According to r²SCAN, aluminum at the coincidence-lattice interface between the (111) face of Ir and the (001) face of TiN (ground-state solute site, one solute per 1.02 nm² of interface, lattice-matched at 16:11 surface cells with a 4.3° twist, TiN strained by 3.6% and 0.3%) (remark: an idealized interface, with no sites tried inside the TiN) has a nearest Ir neighbor distance of the Al solute of 2.63 Å, a Bader charge of the aluminum solute of 2.31 e and an aluminum solute atomic volume from Voronoi analysis of 13.9 Å³.